We ran RPBE//rev-vdW-DF2 on Sc7Cl12 [#148] (remark: not checked against measurements; has imaginary modes; its phonons are doubtful; open d shells are described poorly without a U) and found that its harmonic-phonon reaction enthalpy for formation from solid Sc and Cl2 gas (298 K, 1 bar) is -1.664 eV per atom.
We ran PBE0-D3(BJ) on the gas-phase reaction Ti(GeH3)Cl3 → TiCl3 + GeH3 and found that its Ti-Ge bond distance to the departing ligand in the reactant complex is 2.579 Å, its total Mayer-Wiberg bond order to the leaving ligand is 0.92, its relaxed force constant of the bond that breaks is 117 N/m, its Bader charge of the leaving ligand in the reactant is -0.14 e and its electronic dissociation energy to frozen fragments is 170 kJ mol⁻¹.
When Cu2LuSi2 [#139] (structure optimized with r2SCAN) is calculated with r²SCAN + spin-orbit coupling, the Sharvin conductance per unit area through the (001) plane is 0.391 ×10¹⁵ S/m², the Sharvin conductance per unit area through the (100) plane is 0.422 ×10¹⁵ S/m², the Sharvin conductance per unit area through the (110) plane is 0.403 ×10¹⁵ S/m², the Sharvin conductance per unit area through the (101) plane is 0.422 ×10¹⁵ S/m² and the Sharvin conductance per unit area through the (111) plane is 0.404 ×10¹⁵ S/m².
When an Al dopant on an In site (AlIn) in c-indium(III) oxide (charge +1, spin 1/2, on the In site with 6 O at a mean 2.19 Å, about C2 symmetry, nucleus: In with 6 O at 2.17 to 2.25 Å, 4.84 Å from the atom with the most spin, mean of 2 alike) is calculated with DD-PBE0 on HSE06 geometries (remark: the isotropic part lacks core polarization), the A_iso(¹¹⁵In) is -7.33 MHz and the b(¹¹⁵In) (A∥ = a + 2b) is 0.28 MHz.
We ran GGA-PBEsol on interstitial F in 4H-SiC [P63mc] (in the lowest form on its migration path) (remark: a rival form or path lies close; not checked against measurements) and found that its charge-state -1 relaxation volume, Fermi level pinned to the valence band edge is 8.8 Å^3 and its relaxation volume for q = -1, EF at the CBM is 8.6 Å^3.
When H trapped at a vacancy of Al in AlMo3 [#223] (H coordinated by 3 Mo) is calculated with r²SCAN, the lowest of the three local vibrational mode energies of H (host atoms fixed) is 110 meV, the energy quantum of the second-highest of the three localised hydrogen vibrations with the host held fixed is 116 meV and the energy of the highest of the three local vibrational modes of H in a frozen host lattice is 116 meV.
When a cluster of 4 Pd atoms on the bare TiN(100) surface (lowest-energy isomer identified, without surface reaction) is calculated with RPBE (remark: the same calculation in r2SCAN+rVV10 missed its lab check; this method wrongly makes the bulk metal magnetic), the E_form per atom (vs. bulk metal) is 0.69 eV.
We ran ωB97M-V/SMD//B3LYP-D4 on the intermediate in the aqueous oxidation of the Si-H bond of Si(OH)3-H by HO2⁻ (3 further explicit waters, etchant at 1 mol/L, multistep oxidation; at this point: adduct) and found that its Wiberg bond index of the Si–H bond to the leaving group is 0.78, its partial charge on the central Si from IAO population analysis is 1.62 e and its IAO charge q(H) of the leaving atom is -0.26 e.
When the Te + Tl system (two neutral atoms in free space) (lowest state found, head-on (180° c.m. scattering), c.m. energies) is calculated with scalar-relativistic ωB97M-V (remark: not checked against measurements), the distance of closest approach at 300 eV is 1.044 Å, the distance of closest approach at 1000 eV is 0.782 Å and the distance of closest approach at 3000 eV is 0.574 Å.
When an extra C atom in amorphous Ta4N5 (in one cell, at the most stable site, with nearby atoms Ta 2.10, Ta 2.15, Ta 2.19, Ta 2.22, Ta 2.26 Å away, without zero-point energy) is calculated with RPBE on rescaled r²SCAN geometries (remark: not checked against measurements; the glass itself settled at a site, which makes this unsure; a learned potential made the glass), the solution energy at the most stable site (per atom, from diamond) is 0.38 eV.
We ran r²SCAN+rVV10//rev-vdW-DF2 on *CH3CH + *O → *CH3C + *OH on Rh(211) (remark: not checked against measurements; the slab's lower magnetic state isn't used) and found that its reaction energy at infinite separation of the adsorbed species is -0.82 eV.
When gaseous GaHMe2⁺ (doublet, cation of: hydridodimethylgallium) is calculated with ωB97X-D3(BJ), the distance between the central Ga atom and a coordinating H atom is 1.533 Å, the shortest center-to-ligand Ga-C distance is 1.920 Å, the maximum centre-to-ligand Ga–C distance is 2.359 Å, the θ_C-Ga-C is 102 deg, the θ_min(C–Ga–H) is 98 deg and the widest angle at gallium between Ga–C and Ga–H bonds is 159 deg.
We ran harmonic transition-state theory on RPBE//rev-vdW-DF2 on the reaction RhCl(CO)2* + AlH3* → AlH3Cl* + Rh(CO)2* on the Al/Rh-terminated RhAl(110) surface (remark: further bonds break past the saddle) and found that its log10 k_fwd (s⁻¹ per site, unit coverages) at 200 °C is 5.1, its log10 k_fwd (s⁻¹ per site, unit coverages) at 300 °C is 6.4, its log10 k_fwd (s⁻¹ per site, unit coverages) at 400 °C is 7.4 and its log10(k_rev/s⁻¹) at 300 °C, per site at unit coverages is -2.7.
We ran PBEsol + a Boltzmann size-effect model on Al3Pt2 [#164] (grain-boundary-free, perfectly rough surfaces (p = 0), orientationally averaged) (remark: not checked against measurements; its bulk resistivity comes from a calculation that missed its lab check) and found that its line resistivity at 295 K (5 nm CD, aspect ratio 1) is 44.0 μΩ·cm, its line resistivity at 295 K (10 nm CD, aspect ratio 1) is 25.4 μΩ·cm, its line resistivity at 295 K (20 nm CD, aspect ratio 1) is 15.9 μΩ·cm and its line resistivity at 295 K (50 nm CD, aspect ratio 1) is 10.1 μΩ·cm.
We ran transition-state theory on HSE06-D3(BJ)//r²SCAN+rVV10 on the reaction O-H* + MoO2Cl2 → O-MoO2Cl* + HCl at a full inhibitor layer of (dimethylamino)trimethylsilane (bound by SiMe3(NMe2) + H* → SiC3H9* + C2H7N; 0.7 per nm²) on methylated amorphous SiO2 (a model of SiOCH), with 2.8 Si-CH3 and 1.4 OH per nm² (1.45 nm² cell, gas at 10 Pa) (remark: not checked against measurements; one patch of a glass that a learned potential made; the slab may have a lower form; with estimated vibrations) and found that its Arrhenius activation energy for reaction from the adsorbed state (400 °C) is 1.06 eV, its log10 of the rate constant from the adsorbed state in s⁻¹ at 400 °C is 4.6, its log10 of the back-reaction rate constant in s⁻¹ at 400 °C is 8.2, its Ea for desorption of the gaseous product (Arrhenius, 400 °C) is 0.26 eV, its decadic logarithm of the rate constant for release of the gaseous product from the surface in s⁻¹ at 400 °C is 12.9 and its log10 of the reactive sticking coefficient at 400 °C is -8.0.
When tetragonal ZrO2:Ge (P42/nmc, Ge at 18.8% of cations) (fully relaxed, single Zr26Ge6O64 SQS) is calculated with r²SCAN (remark: not checked against measurements), the shortest edge length of the pseudo-cubic unit cell is 5.028 Å, the intermediate pseudocubic lattice constant is 5.045 Å and the longest edge of the pseudocubic cell is 5.274 Å.
When a C atom (in C2H5O; bonded to 3 H and C) of reacted Si(OEt)4 (split into C6H15O3Si (on O and Zn) and C2H5O (on Zn)) on bare amorphous InGaZnO4 (coverage 0.86 per nm²) is calculated with HSE06 ΔSCF on r²SCAN+rVV10 geometries (remark: not checked against measurements; one small patch, and a learned potential made the glass; other products may be lower), the core-level C 1s binding-energy shift (relative to C bonded to 3 H and C in gaseous Si(OEt)4) is -0.21 eV.
When a free-standing (101) film of 4 cation layers cut from polar orthorhombic (Pca21) HfO2 (polar axis c, with 3 H2O taken up on each face and 1 × (H⁺ taken off on the positive face and H⁺ added on the negative face) per 36 Å² cell) is calculated with PBEsol on r²SCAN+rVV10 geometries (remark: not checked against measurements; sensitive to the arrangement of H), the E_vac(P+ face) − E_vac(P− face) is 1.04 eV.
We ran r²SCAN on S on O's site in HfZrO4 [Pc] (polar orthorhombic phase, Hf and Zr in alternate (001) planes, charge +2, on the O site with 2 Hf at 2.04 to 2.13 Å and 1 Zr at 2.17 Å, atom: O with 1 S at 1.70 Å, 1 Hf at 2.09 Å and 1 Zr at 2.23 Å, 1.7 Å from the defect) and found that its O Bader charge q (ground state) is -1.19 e and its Δq_Bader(O) relative to the pristine bulk is 0.13 e.
We ran RPBE ΔSCF on r²SCAN+rVV10 geometries on a surface Ru atom (bonded to H and 9 Ru, and to B of the adsorbate; 1.2 Å below the adsorbate-free surface's top heavy atom; one of 2 alike) beside reacted BH3 (split into BH2 (on O and Ru) and H (on Ru)) on Ru(0001)-p(2×2)-O (θ = 1/4, hcp sites) (coverage = 0.99/nm2) (remark: its lab check passed, but had no case like this; other products may be lower) and found that its BE(Ru 3d5/2) relative to the Fermi edge with single-line experimental calibration is 279.75 eV and its Ru 3d5/2 BE shift from the substrate signal is -0.25 eV.
We ran HISS on a substitutional Pt dopant (PtSi) in diamond cubic silicon [#227] (total magnetization (μB): 1 for q = +1, 0 for q = 0) (remark: the spin is unsure; the carrier changes its orbital on the way; such barriers missed their lab check, and real ones can be far lower) and found that its classical hole trapping barrier from configuration-coordinate potential energy curves, defect charge 0 before capture is 0.15 eV and its Marcus barrier for hole capture in charge state 0 is 0.10 eV.
When the band of the Ta-O stretch of OH bonded to Ta (mixed with the bend of OH bonded to Ta; the lower in wavenumber of 2 such; one mode per cell) on OH-terminated amorphous Ta2O5 (4.7 OH nm⁻²) (1.3 nm² per periodic cell) is calculated with GGA-PBEsol (remark: such values missed their lab check in r2SCAN+rVV10; one small patch, and a learned potential made the glass; less sure, as it couples to atoms that were held), the ω_harm is 549 cm-1.
When the aqueous equilibrium [WO2(OH)2(H2O)2] + C6H8O7 ⇌ [WO(C6H6O7)(OH)2] + 3 H2O (ligand, in any protonation state: citrate) is calculated with ωB97M-V/SMD//B3LYP-D4 with no outer waters (remark: not checked against measurements, and ωB97M-V/SMD's mean absolute error on binding constants is 8.1 log units), the log K at 25 °C is 7.7 and the standard molar Gibbs energy of reaction at 25 °C is -44.1 kJ mol⁻¹.
We ran LDA on Ca-doped polar orthorhombic ZrO2 (Pca2₁) with Ca on 3.12% of cation sites and charge-compensating vacancies on 1.56% of O sites (fully relaxed, single Zr31CaO63 SQS) (remark: not checked against measurements) and found that its unit-cell dimension a is 5.214 Å, its b-axis lattice parameter is 5.020 Å and its c-axis lattice parameter is 5.051 Å.